When a neutral missing Cl atom in Sn₂F₃Cl (No. 198) (24 atoms per supercell) is calculated with DFT (LDA) (remark: doubtful: the moment doesn't fit the electron count, so bands are partly filled on this k-mesh), the net spin moment of the cell is 0.801 μB and the largest spin moment on one atom is 0.071 μB. When a Sb-on-Te substitution (next to 3 Cd and 1 Zn) in Zn₃CdSe₂Te₂ (No. 156) (12.5% Sb substitution) is calculated with DFT-HSE06 (remark: doubtful), the net spin moment of the cell is 0.000 μB and the largest spin moment on one atom is 0.000 μB. When a Li-on-Al substitution in AlSb (site fraction 1/27) is calculated with HLE16 (remark: doubtful), the net spin moment of the cell is 1.994 μB. When a neutral missing I atom in YHBrI (No. 160) (28 atoms per supercell) is calculated with rev-vdW-DF2, the net spin moment of the cell is 1 μB and the largest spin moment on one atom is 0.143 μB. When Rh substituting for Cu in BaCu2O2 (I41/amd) (1 in 12) is calculated with PBEsol+SOC (remark: doubtful: the moment doesn't fit the electron count, so bands are partly filled on this k-mesh), the net spin moment of the cell is 1.865 μB, the largest spin moment on one atom is 1.097 μB and the largest orbital moment on one atom, in size is 0.293 μB. We ran DFT-r2SCAN on a neutral missing H atom in CuH₃NCl (No. 199) (48 atoms per supercell) and found that its net spin moment of the cell is 1 μB and its largest spin moment on one atom is 0.432 μB. We ran DFT-r2SCAN on a neutral Mo interstitial in MoO₂Cl₂ (No. 9) (30 atoms per supercell) and found that its net spin moment of the cell is 2 μB. We ran PBEsol+SOC on a neutral missing Mg atom in Mg₂GeSi₂O₈ (No. 12) (26 atoms per supercell) and found that its net spin moment of the cell is 2 μB, its largest spin moment on one atom is 0.674 μB and its largest orbital moment on one atom, in size is 0.008 μB. We ran HLE17 on P substituting for O (next to 2 Al) in Sr3Al2O6 (I4/mmm) (1 in 24) and found that its net spin moment of the cell is 1 μB and its largest spin moment on one atom is 0.428 μB. We ran DFT-r2SCAN on a neutral Ag-on-Sc antisite defect in AgScCs₂F₆ (No. 225) (40 atoms per supercell) and found that its net spin moment of the cell is 2 μB and its largest spin moment on one atom is 0.465 μB. We ran DFT-r2SCAN on a Cu-on-Pd substitution in PdFr₂F₄ (No. 123) (site fraction 1/4) and found that its net spin moment of the cell is 1 μB and its largest spin moment on one atom is 0.740 μB. When a neutral missing Cs atom in Cs₂SiH₆ (No. 225) (36 atoms per supercell) is calculated with vdW-DF, the net spin moment of the cell is 0.945 μB and the largest spin moment on one atom is 0.042 μB. We ran TASK on a Bi-on-S substitution (site 2 of 2) in SiS₂ (No. 14) (site fraction 1/24) and found that its net spin moment of the cell is 1.001 μB and its largest spin moment on one atom is 0.461 μB. We ran DFT-HSE06 on a neutral interstitial Li atom in CoSrO₂Br (No. 63) (30 atoms per supercell) and found that its net spin moment of the cell is 11 μB and its largest spin moment on one atom is 1.749 μB. We ran r2SCAN+D3(BJ) on a substitutional Li atom (site 2 of 2) in S (No. 145) (site fraction 1/27) and found that its net spin moment of the cell is 1 μB and its largest spin moment on one atom is 0.193 μB. When Nb substituting for U in Na4UO5 (I4/m) (1 in 4) is calculated with TASK, the net spin moment of the cell is 1 μB and the largest spin moment on one atom is 0.205 μB. When a Cu-on-Sn substitution in SnS₂ (No. 227) (6.25% Cu substitution) is calculated with DFT-r2SCAN, the net spin moment of the cell is 1 μB and the largest spin moment on one atom is 0.299 μB. When an As-on-S substitution in Hg₃STe₂ (No. 119) (site fraction 1/5) is calculated with DFT-PBEsol (remark: doubtful), the net spin moment of the cell is 0.479 μB and the largest spin moment on one atom is 0.069 μB. When a neutral Rb interstitial in TiLiRb₂Cl₆ (No. 164) (30 atoms per supercell) is calculated with BEEF-vdW, the net spin moment of the cell is 4 μB and the largest spin moment on one atom is 1.145 μB. We ran DFT-r2SCAN on a Sb-on-Te substitution (site 5 of 6) in ZnCd₄MgTe₆ (No. 156) (4.17% Sb substitution) (remark: doubtful: the moment doesn't fit the electron count, so bands are partly filled on this k-mesh) and found that its net spin moment of the cell is 0.556 μB and its largest spin moment on one atom is 0.158 μB. When a neutral Ni vacancy in Ni3Al (P63/mmc) (24-atom cell) is calculated with TM (remark: doubtful), the net spin moment of the cell is 3.218 μB. When an Ag-on-Al substitution in cubic AlN (No. 216) (site fraction 1/27) is calculated with DFT-HSE06, the net spin moment of the cell is 2 μB and the largest spin moment on one atom is 0.359 μB. When a Se-on-I substitution in NaCl-type LiI (site fraction 1/27) is calculated with AK13, the net spin moment of the cell is 1.001 μB and the largest spin moment on one atom is 0.370 μB. When a Mo-on-Nb substitution in NbScO₄ (No. 30) (site fraction 1/4) is calculated with mBEEF, the net spin moment of the cell is 1 μB and the largest spin moment on one atom is 0.828 μB.